Computed values

[r²SCAN+rVV10] unsupported (112) nanosheet comprising 8 cationic layers of t-HfO2 (P42/nmc), indexed on a 3.6 × 3.6 × 5.2 Å cell, with 5 H2O taken up on each face per 36 Å² cell (remark: not checked against measurements; the film left that phase as it relaxed, and what it became depends on the search): average net cation charge from Bader analysis in cation layer 1 from the surface, mean of both surfaces = 2.68 e, average net cation charge from Bader analysis in cation layer 2 from the surface, mean of both surfaces = 2.66 e, average net cation charge from Bader analysis in cation layer 3 from the surface, mean of both surfaces = 2.66 e, average net cation charge from Bader analysis in cation layer 4 from the surface, mean of both surfaces = 2.66 e
[r²SCAN+rVV10] unsupported (010) nanosheet comprising 6 cationic layers of orthorhombic Pca21-ZrO2, polar axis c, with 2 × (O replaced by NH) on each face per 27 Å² cell (remark: not checked against measurements): average net cation charge from Bader analysis in cation layer 1 from the surface, mean of both surfaces = 2.51 e, average net cation charge from Bader analysis in cation layer 2 from the surface, mean of both surfaces = 2.63 e, average net cation charge from Bader analysis in cation layer 3 from the surface, mean of both surfaces = 2.68 e